DFT results

α-quartz GeO2 (space group P3121), Mg on Ge's site, net spin 1 μB at charge -1 and 0 μB at charge -2 by DFT-HSE06 (remark: such values missed their lab check) → emission linewidth at 0 K for electron capture by the -1 charge state 0.53 eV, FWHM at 0 K of the luminescence from hole capture by a centre of charge -2 0.41 eV
β-Si3N4 (space group P63/m), Al on Si's site next to Si on N's site, on the N site with 3 Si neighbours at a mean 1.73 Å, net spin 1 μB at charge +1 and 0 μB at charge 0 by DD-r2SCAN (remark: one charge is never the lowest (negative U); the pair isn't bound at some charges; such values missed their lab check) → emission linewidth at 0 K for electron capture by the +1 charge state 0.62 eV, FWHM at 0 K of the luminescence from hole capture by a centre of charge 0 0.55 eV
alpha-Al2O3 (space group R-3c), Ga on Al's site next to a vacancy of O, net spin 1 μB at charge -1 and 0 μB at charge -2 by DFT-HSE06 (remark: such values missed their lab check) → FWHM at 0 K of the luminescence from hole capture by a centre of charge -2 0.63 eV
4H-silicon carbide, pair made of a vacant Si site and Ti substituting for Si, on a hexagonal Si lattice site and a quasi-cubic Si lattice site, respectively, total spin moment 3 μB in the -1 charge state and 2 μB in the -2 charge state by DFT-HSE06 (remark: the same atoms are lower as another defect; the spin is unsure; such values missed their lab check) → emission linewidth at 0 K for electron capture by the -1 charge state 0.30 eV, FWHM at 0 K of the luminescence from hole capture by a centre of charge -2 0.36 eV
aluminum nitride, W substituting for Al, N↑ − N↓ equivalent to 1 μB at q = +2 and 2 μB at q = +1 by DFT-r2SCAN (remark: such values missed their lab check) → emission linewidth at 0 K for electron capture by the +2 charge state 0.52 eV, FWHM at 0 K of the luminescence from hole capture by a centre of charge +1 0.51 eV
cubic diamond (carbon), substitutional O impurity, N↑ − N↓ equivalent to 1 μB at q = -1 and 0 μB at q = -2 by DFT-HSE06 (remark: such values missed their lab check) → FWHM at 0 K of the luminescence from hole capture by a centre of charge -2 0.15 eV
m-hafnium oxide, pair made of Sn substituting for Hf and C substituting for O, O site type: 3 × Hf at mean 2.08 Å, spin polarization 0 μB at q = +2 and 1 μB at q = +1, metastable minimum used for q = +2 by DFT-HSE06 (remark: a lower electronic state was found; one charge is never the lowest (negative U); such values missed their lab check) → emission linewidth at 0 K for electron capture by the +2 charge state 0.56 eV
wurtzite GaN (space group P63mc), Be on Ga's site next to Ca on Ga's site, net spin 1 μB at charge -1 and 0 μB at charge -2 by DD-r2SCAN (remark: the pair isn't bound at some charges; such values missed their lab check) → emission linewidth at 0 K for electron capture by the -1 charge state 0.44 eV, FWHM at 0 K of the luminescence from hole capture by a centre of charge -2 0.41 eV
gallium phosphide, Mo substituting for Ga, N↑ − N↓ equivalent to 1 μB at q = 0 and 0 μB at q = -1 by DFT-HSE06 (remark: such values missed their lab check) → emission linewidth at 0 K for electron capture by the 0 charge state 0.12 eV, FWHM at 0 K of the luminescence from hole capture by a centre of charge -1 0.12 eV
HZO (space group Pc, no. 7), pair made of a vacant O site and La substituting for Zr, 1Hf+2Zr-coordinated O site (mean 2.11 Å), net spin polarization 0 μB in the -1 charge state and 1 μB in the -2 charge state by HISS (remark: one charge is never the lowest (negative U); the host also self-traps holes; such values missed their lab check) → FWHM at 0 K of the luminescence from hole capture by a centre of charge -2 0.51 eV
silicon, pair made of an interstitial C atom and a substitutional Sb impurity, N↑ − N↓ equivalent to 0 μB at q = +1 and 1 μB at q = 0 by DD-r2SCAN (remark: such values missed their lab check) → emission linewidth at 0 K for electron capture by the +1 charge state 0.05 eV, FWHM at 0 K of the luminescence from hole capture by a centre of charge 0 0.13 eV
monoclinic ZrO2 (space group P21/c), Mn on Zr's site, net spin 3 μB at charge 0 and 4 μB at charge -1 by DFT-HSE06 (remark: such values missed their lab check) → emission linewidth at 0 K for electron capture by the 0 charge state 0.63 eV
zinc-blende GaAs (space group F-43m), Au on Ga's site, net spin 1 μB at charge -1 and 0 μB at charge -2 by DFT-r2SCAN (remark: such values missed their lab check) → emission linewidth at 0 K for electron capture by the -1 charge state 0.09 eV, FWHM at 0 K of the luminescence from hole capture by a centre of charge -2 0.09 eV
sinoite (disilicon dinitride oxide), Ni substituting for Si, N↑ − N↓ equivalent to 3 μB at q = -1 and 2 μB at q = -2 by DFT-HSE06 (remark: such values missed their lab check) → emission linewidth at 0 K for electron capture by the -1 charge state 0.56 eV, FWHM at 0 K of the luminescence from hole capture by a centre of charge -2 0.56 eV
hexagonal lanthanum oxide (space group P-3m1, no. 164), N substituting for O, total magnetic moment 1 μB for q = +4 and 2 μB for q = +3, metastable configuration at q = +4 by DD-r2SCAN (remark: may be a broken-symmetry spin state; one charge is never the lowest (negative U); such values missed their lab check) → emission linewidth at 0 K for electron capture by the +4 charge state 0.46 eV
cubic yttrium oxide (space group Ia-3, no. 206), Sb substituting for Y, 6-fold O-coordinated Y site, mean distance 2.28 Å, total magnetic moment 1 μB for q = -1 and 0 μB for q = -2 by DD-r2SCAN (remark: one charge is never the lowest (negative U); the host also self-traps holes; such values missed their lab check) → FWHM at 0 K of the luminescence from hole capture by a centre of charge -2 0.47 eV